Q: What does r2SCAN on HSE06 geometries give for an Al$_{Hf}$-Sc$_{Hf}$ pair in ferroelectric orthorhombic HfO$_{2}$ (charge -1, spin 1/2, about C1 symmetry, nucleus: Hf with 7 O at 2.05 to 2.25 Å, 3.61 Å from the atom with the most spin) (remark: this charge is never the stable one; the electron may be partly the host's own; the isotropic part lacks core polarization)?
A: The isotropic ¹⁷⁷Hf hyperfine coupling a is -8.30 MHz and the axial ¹⁷⁷Hf hyperfine coupling b (A∥ = a + 2b) is 0.23 MHz.